DFT results

r2SCAN predicts that ReFeP(112) in No. 62 (spin-unpolarized) has a specific surface energy of 2.46 J/m2.

r2SCAN gives Ta14Nb8HgBi4(001) in No. 123 a specific surface energy of 0.11 J/m2.

r2SCAN predicts that Co3B(101) in No. 62 has a specific surface energy of 2.61 J/m2.

r2SCAN gives Mn4Sn3(001) in No. 62 a specific surface energy of 0.99 J/m2.

r2SCAN+rVV10 gives the (010) surface of InAlP2 in Pna21 a specific surface energy of 0.92 J/m2.

r2SCAN gives Cs2NaYBr6(010) in No. 14 a specific surface energy of 0.19 J/m2.

r2SCAN gives Co2GaGeSb(0001) in No. 156 (spin-unpolarized) a specific surface energy of 0.28 J/m2.

r2SCAN gives MoC(112) in No. 109 a specific surface energy of 3.57 J/m2.

r2SCAN gives the (112) surface of LiMg4RhF12 in I41md (remark: may be polar) a specific surface energy of 0.98 J/m2.

r2SCAN gives Zr7C4N2S2(0001) in No. 164 a specific surface energy of 0.06 J/m2.

r2SCAN predicts that the (101) surface of MnP-type WP in Pnma has a specific surface energy of 1.53 J/m2.

r2SCAN+rVV10 gives ThCo(001) in No. 141 (spin-unpolarized) a specific surface energy of 1.20 J/m2.

r2SCAN gives Ti3Sn2C2(0001) in No. 166 a specific surface energy of 0.46 J/m2.

r2SCAN predicts that (NH4)4KMgZn6In2F21(401) in No. 5 has a specific surface energy of 0.45 J/m2.

r2SCAN gives TaGe(221) in No. 198 a specific surface energy of 2.09 J/m2.

r2SCAN predicts that the (111) surface of TcGe in P213 has a specific surface energy of 2.03 J/m2.

r2SCAN predicts that Be6BCl3F12(10-14) in No. 166 has a specific surface energy of 0.35 J/m2.

r2SCAN+rVV10 gives Hf6AgHg(111) in No. 200 a specific surface energy of 2.13 J/m2.

r2SCAN predicts that Hf3Hg4B4(0001) in No. 164 has a specific surface energy of 0.43 J/m2.

r2SCAN+rVV10 predicts that RbReO4(001) in No. 62 has a specific surface energy of 0.25 J/m2.

r2SCAN+U predicts that Mn5O8(210) in No. 212 has a specific surface energy of 1.18 J/m2.

r2SCAN predicts that the (150) surface of HfTi2N3 in Immm has a specific surface energy of 1.86 J/m2.

PBEsol predicts that Mg11Zn4ScS16(310) in No. 139 has a specific surface energy of 0.64 J/m2.

r2SCAN predicts that the (11-2) surface of Ag8NbP7N16 in C2 (remark: may be polar) has a specific surface energy of 1.45 J/m2.

r2SCAN predicts that Hf3ZnO(130) in No. 63 has a specific surface energy of 1.74 J/m2.

r2SCAN+rVV10 gives SrPb2S3(001) in No. 71 a specific surface energy of 0.45 J/m2.

r2SCAN predicts that the (001) surface of Ba2Ru2Cu4As5 in I4/mmm has a specific surface energy of 0.67 J/m2.

r2SCAN gives the (0001) surface of Sr3Ca3RhPd2 in P-6 a specific surface energy of 0.57 J/m2.

r2SCAN+rVV10 predicts that CdS2(106) in No. 61 has a specific surface energy of 0.57 J/m2.

r2SCAN predicts that TiTa2WP4(103) in No. 25 has a specific surface energy of 2.25 J/m2.

r2SCAN predicts that Ag2CuTaTe4(110) in No. 111 has a specific surface energy of 0.41 J/m2.

r2SCAN predicts that the (10-11) surface of AlZr4N3 in P63/mmc has a specific surface energy of 2.00 J/m2.